Calculated properties

Q: What does DFT-PBE give for the MoNb(010) surface (space group Cmmm) (thickness t = 9.2 Å)?
A: The work function is 4.5 eV.

Task: estimate the r2SCAN+SOC result for the (0001) surface of hcp Ru (space group P63/mmc) (8.5 Å film).
Answer: work function 5.0 eV
Measurements on it find a work function of 5.52 eV (single crystal, (0001) face, photoemission).